Calculated properties

| Formula | Symmetry | System | Method | Remark | Result |
|---|---|---|---|---|---|
| YLu3Zr2P6 | Amm2, No. 38 | - | DFT (PBEsol) | doubtful: it relaxed to a cell whose proportions differ from the given one's by over 8% | density of electronic states g(E) within roughly 0.4 eV on either side of the Fermi level 0.265 states/eV per atom; polycrystalline shear modulus in the Voigt-Reuss-Hill approximation 76.44 GPa; VRH Young's modulus 186.7 GPa; highest Γ-point phonon frequency of the simulation cell 351.0 cm⁻¹; excess enthalpy over a mechanical mixture of I4/mmm Y2ZrP3 and I4/mmm Lu2ZrP3 3.374 meV/atom; Poisson's ratio from the Hill-averaged bulk and shear moduli 0.221 |
| Cd2TaAlB8 | P6/mmm, No. 191 | - | rev-vdW-DF2 | - | density of electronic states g(E) within roughly 0.4 eV on either side of the Fermi level 0.203 states/eV per atom |
| TaNb5N6 | R32, No. 155 | - | DFT (PBEsol) | - | density of electronic states g(E) within roughly 0.4 eV on either side of the Fermi level 0.145 states/eV per atom; polycrystalline shear modulus in the Voigt-Reuss-Hill approximation 231.2 GPa; VRH Young's modulus 566.0 GPa; elastic stiffness c11 611.1 GPa; elastic stiffness c12 223.6 GPa; elastic stiffness c13 150.5 GPa |
| InAl6Sb3As4 | C2/m, No. 12 | - | r2SCAN+SOC | - | density of electronic states g(E) within roughly 0.4 eV on either side of the Fermi level 0.341 states/eV per atom |
| NaAuF2 | P2_1/m, No. 11 | - | r2SCAN meta-GGA | - | density of electronic states g(E) within roughly 0.4 eV on either side of the Fermi level 0.264 states/eV per atom; highest Γ-point phonon frequency of the simulation cell 355.6 cm⁻¹ |
| Sc2InP | C2/m, No. 12 | - | optB86b-vdW | - | density of electronic states g(E) within roughly 0.4 eV on either side of the Fermi level 0.549 states/eV per atom |
| PdNb2S4Se2 | C2/m | - | rVV10 | - | density of electronic states g(E) within roughly 0.4 eV on either side of the Fermi level 0.187 states/eV per atom |
| Zr8Pt2AgAu | I4/mmm | -2.4% biaxial strain in the (100) plane, other dimensions held | HSE06 hybrid DFT | - | density of electronic states g(E) within roughly 0.4 eV on either side of the Fermi level 0.437 states/eV per atom; ΔE vs. the undeformed cell 22.61 meV/atom; average of the two in-plane principal stresses (tension taken as positive) -7.750 GPa |
| GaAl6N3As4 | R3m | - | DFT (PBEsol) | - | density of electronic states g(E) within roughly 0.4 eV on either side of the Fermi level 0.106 states/eV per atom |
| NiAs-type PtSn | P63/mmc | - | DFT (PBEsol) | - | density of electronic states g(E) within roughly 0.4 eV on either side of the Fermi level 0.382 states/eV per atom |
| PtTiNb2S8 | P3m1 | +2.4% biaxial strain in the (0001) plane | HSE06+D3(BJ) | - | density of electronic states g(E) within roughly 0.4 eV on either side of the Fermi level 0.319 states/eV per atom; ΔE vs. the undeformed cell 13.51 meV/atom; average of the two in-plane principal stresses (tension taken as positive) 4.799 GPa |
| Ti2WMoS2Se6 | Pmm2, No. 25 | - | r2SCAN meta-GGA | - | density of electronic states g(E) within roughly 0.4 eV on either side of the Fermi level 0.484 states/eV per atom |
| PdNiSn4 | P4/mmm, No. 123 | - | TM | - | density of electronic states g(E) within roughly 0.4 eV on either side of the Fermi level 0.395 states/eV per atom |
| Ca3GaO | Pm-3m, No. 221 | - | WC | - | density of electronic states g(E) within roughly 0.4 eV on either side of the Fermi level 0.573 states/eV per atom |
| Ti8CO | Fm-3m | - | HSE06 hybrid DFT | - | density of electronic states g(E) within roughly 0.4 eV on either side of the Fermi level 0.746 states/eV per atom; polycrystalline shear modulus in the Voigt-Reuss-Hill approximation 89.46 GPa; VRH Young's modulus 227.5 GPa; highest Γ-point phonon frequency of the simulation cell 649.5 cm⁻¹; excess enthalpy over a mechanical mixture of Pm-3m Ti4O and Pm-3m Ti4C -31.38 meV/atom; Poisson's ratio from the Hill-averaged bulk and shear moduli 0.272 |
| CaFe2SiP | I4mm, No. 107 | - | r2SCAN meta-GGA | - | density of electronic states g(E) within roughly 0.4 eV on either side of the Fermi level 0.704 states/eV per atom; highest Γ-point phonon frequency of the simulation cell 427.4 cm⁻¹ |